First-principles data

amorphous In-Ga-Zn oxide (In:Ga:Zn = 1:1:4), metal with a share of the trapped electrons at an O vacancy (charge 0) by LAK ΔSCF on r2SCAN geometries (remark: not checked against measurements; a learned potential made the glass; some sites may ionize in a larger cell) → In 3d BE shift vs. the defect-free film's In mean (average of 8 In sites) -0.41 eV, In 3d BE shift vs. the defect-free film's In mean (lowest of 8 In sites) -0.82 eV, XPS binding-energy shift of In 3d from the indium average in the defect-free film (highest value among 8 sites where the probed atom is In) 0.25 eV, In 3d ΔBE spread (1σ over the 8 selected sites that are In) 0.32 eV
Na atom inserted into amorphous HfSiO4, E_F at midgap by r2SCAN+rVV10 on r2SCAN geometries (remark: not checked against measurements; a learned potential made the glass) → preferred charge state 1 e
transition state for the gas-phase ligand-exchange reaction WH(O)Cl3 + AlH3 → WH2(O)Cl2 + AlH2Cl, reaction path with spin multiplicity 1 by ωB97X-V → bond-breaking W···Cl distance 2.30 angstrom, MBO(W–Cl) for the breaking bond 1.03, bond-breaking Al···H distance 1.59 angstrom, MBO(Al–H) for the breaking bond 0.93, length of the forming W–H bond 3.66 angstrom, Mayer bond order of the incipient W···H bond 0.03
bare β-Si3N4(0001), band of the C-H stretch of CH3 bonded to N (the higher in wavenumber of 2 such; one mode per cell) at the reacting site after the step SiMe3(NMe2) → SiMe3* + NMe2*, 1.5 nm² cell by r2SCAN+rVV10 (remark: such values missed their lab check in r2SCAN+rVV10; the product may have lower forms) → harmonic wavenumber 3047 cm-1, fundamental frequency in the Morse oscillator model 2909 cm-1, vibrational wavenumber in the harmonic approximation with hydrogen exchanged for deuterium 2249 cm-1